thermal ALD of Ir on Ir(100) from Ir(CH2CHCHCH2)Cp, then N2H4, doses: 10 Pa for 2 s then 100 Pa for 10 s, with 5 s purges; a mean-field microkinetic model on rev-vdW-DF2 (worse than guessing on published processes) (remark: this model missed its lab check; the model has no sink for the precursor's carbon, so any that stays limits growth; no sign that the precursor is stable; rests on which adsorbates are assumed to crowd each other; the precursor may go on decomposing, so the real window may end far lower; the film may be impure); highest temperature of the ALD window (scanned from 50 to 400 °C): 400 °C
thermal ALD of platinum films on Pt(111) from Pt(CH2CHCH2)2, with H2O2 as the second reactant, doses: 10 Pa for 2 s then 100 Pa for 10 s, with 5 s purges; a mean-field microkinetic model on rev-vdW-DF2 (worse than guessing on published processes) (remark: this model missed its lab check; the precursor already loosens a ligand as it lands; the model has no sink for the precursor's carbon, so any that stays limits growth; no sign that the precursor is stable; saturation is unsure, as dense layers rebuild the surface; the precursor may go on decomposing, so the real window may end far lower; the film may be impure; near this end, growth that counts as self-limited may still rise with the dose); highest temperature of the ALD window (scanned from 50 to 400 °C): 325 °C